When a (01-12) slab of Mg$_3$TeO$_6$ (R-3) is calculated with r²SCAN (remark: on (01−12), next to Mg and O), the energy of H2's fragments side by side in r2SCAN is -0.66 eV.

When the (100) surface of SrAg8Al4 (I4/mmm) is calculated with r²SCAN (remark: on the SrAg4 side of (100), next to Ag and Sr), the energy of H2's fragments side by side in r2SCAN is -0.56 eV.

When the (110) surface of Sc4ZrO (C2/c) is calculated with r²SCAN (remark: on (110), next to Sc), the energy of H2's fragments side by side in r2SCAN is -1.98 eV.

When a (001) slab of Mg$_2$AgAl (Cmcm) is calculated with r²SCAN (remark: on (001), next to Ag, Al and Mg), the energy of H2's fragments side by side in r2SCAN is -0.33 eV.